Computed values

O/Ni/Cu/Ni(111) at +4.1% strain; the mean of r2SCAN and BEEF-vdW (remark: may be unconverged); change in work function at 1/4 ML: 0.74 eV